Simulation summary

[r²SCAN] DyNi4Si (Cmmm), (100) surface, no spin: surface energy = 2.1 J/m²
[Boltzmann equation in the hybrid HSE06+D3] Sn2Te3 (Pnma), temperature: 300 (remark: without scattering by electrons): average κL at 300 K (HSE06, BTE) = 0.83 W m-1 K-1, HSE06 lattice thermal conductivity along the least conductive direction at 300 K = 0.368 W m-1 K-1, κL anisotropy (max/min) at 300 K from the HSE06 phonon BTE = 4.47